Calculated properties

When Cu3BaSi (P4/nmm, no. 129) is calculated with DFT-r2SCAN, the unscreened plasma energy of free electrons is 4.48 eV, the least unscreened plasma energy over polarisations is 3.54 eV, the lowest plasmon is 11.91 eV, the plasmonic quality −ε1/ε2 at 633 nm is 0.15, the sunlight absorbed by an opaque piece is 45 % and the daylight through a 10 nm film is 32 %. When RhSBr (C2/m, no. 12) is calculated with r2SCAN+rVV10, the volume is 21.2 Å³/atom. We ran r2SCAN+U on AlNiF5 (Immm, no. 71) and found that its formation energy is -3.14 eV/atom. When C13H18N4S (P-1) is calculated with r2SCAN+rVV10, the elastic constant (C44) is 5.1 GPa, the elastic constant (C55) is 4.4 GPa, the elastic constant (C66) is 2.8 GPa, the elastic constant (C14) is -0.8 GPa, the elastic constant (C15) is 0.8 GPa and the elastic constant (C16) is 0.8 GPa. We ran DFT-r2SCAN on AlPtNi4 (C2/m, no. 12) and found that its plasma frequency is 4.12 eV, its rms Fermi velocity is 2.91 ×10⁵ m/s, its resistivity times mean free path is 11.5 ×10⁻¹⁶ Ω m², its lowest plasma frequency is 3.69 eV, its highest plasma frequency is 4.60 eV and its resistivity times mean free path along best axis is 10.6 ×10⁻¹⁶ Ω m². We ran r2SCAN+rVV10 on CdYbBaP2 (Cmc21, no. 36) and found that its absorption of a small sphere in water (400 to 700 nm) is 6.7 μm²/μm³ and its absorption of a small sphere in water (700 to 1350 nm) is 3.2 μm²/μm³. When Zn2PtCa (Pnma, no. 62) is calculated with DFT-r2SCAN, the field gradient Vzz (Ca) is -2.66 ×10²¹ V/m², the field gradient's asymmetry (Ca) is 0.97, the quadrupole coupling size (Ca) is 2.62 MHz, the highest NQR line (Ca) is 0.505 MHz, the field gradient Vzz (Zn) is 9.48 ×10²¹ V/m² and the field gradient's asymmetry (Zn) is 0.55. When Al4Co3Fe (P4/mmm, no. 123) is calculated with DFT-r2SCAN, the mean interband ε2 from 800 to 2500 nm is 28. We ran r2SCAN+rVV10 on Cs2CuCl3F (Immm) and found that its theoretical band gap is 0.83 eV. When KBSe3 (Cc, no. 9) is calculated with DFT-HSE06, the theoretical least direct gap is 2.49 eV and the theoretical band gap with spin-orbit coupling is 2.29 eV. When Na3TiCl6 (sodium hexachlorotitanate(III)) (P21/c, no. 14) is calculated with r2SCAN+U, the bulk over shear modulus is 2.10, the longitudinal sound speed is 4.16 km/s, the transverse sound speed is 2.25 km/s, the mean sound speed is 2.51 km/s, the Debye temperature is 262 K and the minimum lattice thermal conductivity is 0.60 W/(m K). We ran DFT-r2SCAN on Li3ScB2O6 (P21/c, no. 14) and found that its gap slope with pressure is 33.7 meV/GPa, its theoretical gap slope with log volume is -3.30 eV, its theoretical least direct gap slope with log volume is -2.91 eV and its hydrostatic bulk modulus is 98.1 GPa. When URb2I2Cl4 (I4/mmm, no. 139) is calculated with r2SCAN+U, the effective density of valence states at 300 K is 6e+20 per cm³, the distance to the next valence band of its spin is 0.00 eV and the distance to the valence top of the other spin is 0.63 eV. We ran r2SCAN+rVV10 on K3Sb2 (C2/c) and found that its nearest neighbours (Sb–Sb) is 2.79 Å, its nearest neighbours (K–Sb) is 3.52 Å and its nearest neighbours (K–K) is 3.65 Å. When Ga3Ca4 (R-3m, no. 166) is calculated with DFT-r2SCAN, the states at the Fermi level per eV per atom of its element (Ca 3d) is 0.27, the states at the Fermi level per eV per atom of its element (Ga 4s) is 0.041 and the states at the Fermi level per eV per atom of its element (Ga 4p) is 0.72. We ran DFT-r2SCAN on Ga2Mg2Ca2Ba (R-3m, no. 166) and found that its resistivity times mean free path along worst axis is 65.6 ×10⁻¹⁶ Ω m². When Ga2AuHf2 (P4/mbm, no. 127) is calculated with DFT-r2SCAN, the resistivity times mean free path along worst axis is 61.4 ×10⁻¹⁶ Ω m². We ran DFT-r2SCAN on SnGaMg2La (I4mm, no. 107) and found that its plasma frequency is 3.72 eV, its rms Fermi velocity is 4.34 ×10⁵ m/s, its resistivity times mean free path is 17.5 ×10⁻¹⁶ Ω m², its lowest plasma frequency is 3.17 eV, its highest plasma frequency is 4.63 eV and its resistivity times mean free path along best axis is 10.6 ×10⁻¹⁶ Ω m². We ran DFT-r2SCAN on InPdIrMg (F-43m, no. 216) and found that its plasma frequency is 5.96 eV, its rms Fermi velocity is 7.44 ×10⁵ m/s and its resistivity times mean free path is 11.5 ×10⁻¹⁶ Ω m². We ran DFT-HSE06 on LaK3O3 (Imma, no. 74) and found that its theoretical least direct gap is 2.48 eV and its theoretical band gap with spin-orbit coupling is 2.44 eV. We ran DFT-r2SCAN on Al2HfSi (Cmcm, no. 63) and found that its electrons per atom (filled shells, Hf 5d) is 3.4, its band centre from the Fermi level (filled shells, Hf 5d) is -2.58 eV, its electrons per atom (filled shells, Al 3p) is 2.1, its band centre from the Fermi level (filled shells, Al 3p) is -4.52 eV, its electrons per atom (filled shells, Si 3p) is 2.9 and its band centre from the Fermi level (filled shells, Si 3p) is -4.63 eV. When AcCs3As2O6 (P-3m1, no. 164) is calculated with r2SCAN shifted to the HSE06 gap, the refractive index at 589 nm (across c) is 1.87 and the refractive index at 589 nm (along c) is 1.80. We ran DFT-r2SCAN on ZnAgScLa (F-43m, no. 216) and found that its states at the Fermi level is 0.77 per eV per atom. When GaY3O6 (Cmc21, no. 36) is calculated with DFT-r2SCAN, the elastic constant (C11) is 267 GPa, the elastic constant (C12) is 80.1 GPa, the elastic constant (C13) is 92.4 GPa, the elastic constant (C22) is 251 GPa, the elastic constant (C23) is 91.8 GPa and the elastic constant (C33) is 314 GPa.